Calculated properties

Q: What does r²SCAN+U give for cesium calcium uranium iodide (CsCaUI6) [No. 163]?
A: The magnetisation is 0.072 T.

Q: What does r²SCAN+rVV10 give for Ba2ZnGeN [No. 11]?
A: The magnetisation is 0.034 T and the spin polarisation at Fermi level is -51 %.

Q: What does r²SCAN give for the Ti-V compound Ti5V8 [No. 166]?
A: The magnetisation is 0.22 T and the spin polarisation at Fermi level is -27 %.

Task: estimate the r²SCAN+U result for silver manganese chloride (Ag3MnCl6) [No. 14].
Answer: magnetisation 0.21 T and spin polarisation at Fermi level 60 %

Q: What does r²SCAN+U give for rubidium silver plutonium oxide (Rb2AgPu3O12) [No. 166]?
A: The magnetisation is 0.037 T.

Task: estimate the r²SCAN+rVV10 result for thallium plutonium titanium sulfide (Tl4Pu3TiS8) [No. 166].
Answer: magnetisation 0.46 T

Task: estimate the r²SCAN result for the Sc-Zr-In compound Sc8Zr4In [No. 12].
Answer: magnetisation 0.027 T and spin polarisation at Fermi level 4 %

Q: What does r²SCAN give for Pd3Au2 [P21/m]?
A: The magnetisation is 0.057 T and the spin polarisation at Fermi level is -55 %.

Task: estimate the r²SCAN+U result for lithium calcium neptunium fluoride (Li2CaNpF8) [No. 5].
Answer: magnetisation 0.24 T

Q: What does r²SCAN give for the Zr-Mn-Rh compound ZrMn3Rh4 [No. 229]?
A: The magnetisation is 1.34 T and the spin polarisation at Fermi level is 52 %.

Q: What does r²SCAN give for FeCo7 [Immm]?
A: The magnetisation is 2.14 T and the spin polarisation at Fermi level is -67 %.

Q: What does r²SCAN give for cerium protactinium oxide (Ce2PaO6) [No. 164]?
A: The magnetisation is 0.095 T and the spin polarisation at Fermi level is 100 %.

Q: What does r²SCAN give for TiGaSb [P4/nmm]?
A: The magnetisation is 0.10 T and the spin polarisation at Fermi level is -1 %.

Q: What does r²SCAN give for MgPd12Pt3 [P4/mmm]?
A: The magnetisation is 0.18 T and the spin polarisation at Fermi level is -33 %.

Q: What does r²SCAN give for rubidium mercury palladium fluoride (RbHgPdF6) [No. 5]?
A: The magnetisation is 0.067 T.

Q: What does r²SCAN give for Cu3SiO4 [No. 121]?
A: The magnetisation is 0.13 T and the spin polarisation at Fermi level is -100 %.